When the Cl_O defect in amorphous InGaZnO4 with a low mass density of 5.53 g cm⁻³ (O site, pre-defect bonds 1.81/1.90 Å to Ga and 2.14 Å to In, EF = EC, vs. ½Cl2 and ½O2) is calculated with r2SCAN (remark: a learned potential made the glass; not checked against measurements; one site in one model; the ion has left its site, so it's more like an interstitial near a neutral vacancy), the defect formation energy, q = -1 is 2.70 eV. We ran r2SCAN+rVV10//rev-vdW-DF2 on B2 adsorbed on Al/Co-terminated CoAl(110) (remark: the same calculation in rev-vdW-DF2 missed its lab check; the surface itself rearranges; the slab's lower magnetic state isn't used) and found that its formation energy w.r.t. BH3(g) + H2(g) is -1.03 eV. We ran rev-vdW-DF2 on Mo(CH3NCH2)(N(CH3)2)3 adsorbed on Si-terminated hexagonal MoSi2(10-11) (remark: this method missed its lab check; some starts fell apart, so it may be short-lived) and found that its energy of formation from Mo(s), CH4(g), NH3(g) and H2(g) is 6.70 eV. When cyclo[CCCH(O)CHCHCH] adsorbed on Mo(321) is calculated with r2SCAN+rVV10//rev-vdW-DF2 (remark: the same calculation in rev-vdW-DF2 missed its lab check), the formation energy w.r.t. H2O(g) + CH4(g) + H2(g) is 4.85 eV. We ran rev-vdW-DF2 on SiH3SiH2 on the (0001) surface of ruthenium (remark: this method missed its lab check; an adsorbate has partly split; some starts fell apart, so it may be short-lived) and found that its formation energy w.r.t. SiH4(g) + H2(g) is -4.57 eV. When CCHCHCHCCH2CH2CO on the (111) surface of rhodium is calculated with rev-vdW-DF2 (remark: this method missed its lab check), the formation energy w.r.t. CH4(g) + H2O(g) + H2(g) is 6.89 eV. When Al(C2H5)3Br on the Al-terminated (110) surface of Al3Ti is calculated with rev-vdW-DF2 (remark: this method missed its lab check), the energy of formation from Al(s), HBr(g), CH4(g) and H2(g) is 1.94 eV. When a N2_i molecule in a-In-Ga-Zn-O at an In:Ga:Zn atomic ratio of 2:2:1 (vs. gas-phase N2, Fermi level set to the CB edge, site by a void, relaxed structure for q = 0: N2 molecule, zero metal coordination on each N) is calculated with HSE06 (relaxed in HSE06) (remark: a learned potential made the glass; not checked against measurements; without dispersion; one site in one model), the defect formation energy, q = 0 is 1.53 eV. When Mo(HN(CH3)2)(N(CH3)2)(NH2) adsorbed on Mo/N-terminated β-Mo2N(001) is calculated with rev-vdW-DF2 (remark: this method missed its lab check), the energy of formation from Mo(s), CH4(g), NH3(g) and H2(g) is 0.94 eV. We ran HSE06 on an O2_i molecule in a-In-Ga-Zn-O at an In:Ga:Zn atomic ratio of 1:3:2 (EF = E_CBM, with respect to O2(g), site bordering a void, geometry at charge 0: spin-triplet O2, both O atoms without metal bonds) (remark: a learned potential made the glass; not checked against measurements, and a related check on crystals missed; without dispersion; one site in one model) and found that its defect formation energy, q = 0 is 1.19 eV, its defect formation energy, q = -1 is 0.11 eV and its defect formation energy, q = -2 is -0.77 eV. We ran rev-vdW-DF2 on SiHN(C(CH3)(NCH3))(CH3) adsorbed on the Ir(111) surface (remark: this method missed its lab check) and found that its E_f (vs. CH4(g), NH3(g), SiH4(g), H2(g)) is 0.84 eV. We ran r2SCAN+rVV10//rev-vdW-DF2 on Ni(CH2CHCH2)* on the Ni-terminated δ-Ni2Si(100) surface (axes b < a < c) (remark: the same calculation in rev-vdW-DF2 missed its lab check) and found that its formation energy E_f with respect to solid nickel and gaseous CH4 and H2 is 2.15 eV. We ran optB88-vdW//rev-vdW-DF2 on CNH/ε-TaN(10-11) (N-terminated surface) (remark: the same calculation in rev-vdW-DF2 missed its lab check) and found that its formation energy w.r.t. CH4(g) + NH3(g) + H2(g) is 0.54 eV. When extra H atom at an interstitial site near the amorphous HfO2/amorphous In3GaZn2O8 interface (5.6 Å into the amorphous HfO2 from interface 2, bonded to 1 Hf + 1 O at charge +1, bonded to 2 Hf at charge -1, Fermi level at the VBM of amorphous In3GaZn2O8, against H2 molecules) is calculated with HISS (remark: one site in one model; not checked against measurements), the formation energy (q = +1) is -3.56 eV and the formation energy (q = -1) is 4.34 eV. When CH3NH adsorbed on N/Ti-terminated TiN(100) is calculated with r2SCAN+rVV10//rev-vdW-DF2 (remark: the same calculation in rev-vdW-DF2 missed its lab check), the formation energy w.r.t. CH4(g) + NH3(g) + H2(g) is 0.50 eV. We ran RPBE//rev-vdW-DF2 on Al(CH3CH(CH2)CH3)(CH3O) adsorbed on Al-terminated Al3Ta(110) (remark: the same calculation in rev-vdW-DF2 missed its lab check) and found that its energy of formation from Al(s), CH4(g), H2O(g) and H2(g) is 3.07 eV. We ran optB88-vdW//rev-vdW-DF2 on CHCHCCHCH adsorbed on the Co/Si-terminated CoSi2(110) surface (remark: the same calculation in rev-vdW-DF2 missed its lab check) and found that its formation energy w.r.t. CH4(g) + H2(g) is 4.50 eV. When CC(O)O on the (111) surface of copper is calculated with RPBE//rev-vdW-DF2 (remark: the same calculation in rev-vdW-DF2 missed its lab check), the formation energy w.r.t. CH4(g) + H2O(g) + H2(g) is 6.22 eV. We ran r2SCAN on V_N near the SiO2/GaN(1-100) interface (1.8 Å into the GaN from interface 2, at a site bonded to 4 Ga, Fermi level at the VBM of GaN, against N2 molecules) (remark: one site in one model; the defect moves or rebonds away from this site; not checked against measurements) and found that its formation energy (q = +1) is -0.01 eV. When one Cl atom replacing one O atom in amorphous In-Ga oxide (In:Ga atomic ratio 1:5) (O site with nearest neighbors before doping at 1.91, 2.06, 2.07 Å (Ga) and 2.33 Å (In), EC − EF = 0, energies referred to ½Cl2 and ½O2) is calculated with r2SCAN (remark: a learned potential made the glass; not checked against measurements; one site in one model; includes a lasting rearrangement of the glass), the defect formation energy, q = +1 is 1.85 eV. We ran RPBE//rev-vdW-DF2 on SiI2OH on tetragonal WSi2(112) with Si termination (remark: the same calculation in rev-vdW-DF2 missed its lab check; some starts fell apart, so it may be short-lived) and found that its E_f (vs. H2O(g), SiH4(g), HI(g), H2(g)) is -2.34 eV. We ran HISS on interstitial oxygen in amorphous indium zinc oxide (In:Zn = 1:5) (at a site where it rests at charge 0 as a peroxide ion, with O bonded to In at 2.13 Å, In at 2.44 Å, and O bonded to Zn at 1.97 Å, Zn at 2.07 Å, In at 2.22 Å, Fermi level at the conduction band minimum, against ½O2) (remark: a learned potential made the glass; not checked against measurements, and a related check on crystals missed; one site in one model) and found that its defect formation energy, q = 0 is 0.72 eV and its defect formation energy, q = -2 is -2.16 eV. When one N atom replacing one O atom in amorphous Ga-Zn oxide (Ga:Zn atomic ratio 1:2) (O site originally coordinated by Ga (1.92 Å) and three Zn (1.96, 1.99, 2.09 Å), EF at the CBM, referenced to ½N2 and ½O2) is calculated with HISS (remark: a learned potential made the glass; not checked against measurements, and a related check on crystals missed; one site in one model), the defect formation energy, q = +1 is 6.46 eV and the defect formation energy, q = -1 is 2.86 eV. We ran DD-PBE0 on the fluorine-on-oxygen substitutional defect in amorphous indium-gallium-zinc oxide (In:Ga:Zn molar ratio of 1:2:1) (½F2 and ½O2 reservoirs, electron chemical potential at the CBM, O site with Ga/Zn/In bonds of 1.85/1.94/2.27 Å in the defect-free cell) (remark: a learned potential made the glass; not checked against measurements; one site in one model) and found that its defect formation energy, q = +1 is -0.53 eV and its defect formation energy, q = -1 is -0.06 eV.